Calculated properties

Sr2Sn in Pnma, temperature: 600 by Boltzmann equation in r2SCAN => average lattice thermal conductivity at 600 K from the Boltzmann transport equation with r2SCAN 0.59 W m⁻¹ K⁻¹, r2SCAN BTE phonon thermal conductivity κph in the direction of poorest heat conduction at 600 K 0.58 W m⁻¹ K⁻¹, lattice thermal conductivity anisotropy ratio κ_max/κ_min at 600 K (BTE, r2SCAN) 1.04, average phonon linewidth-to-frequency ratio at 600 K from the Boltzmann transport equation with r2SCAN 4.60 %, fractional contribution of intermode tunnelling to κph at T = 600 K from the phonon Boltzmann equation in r2SCAN 27.00 %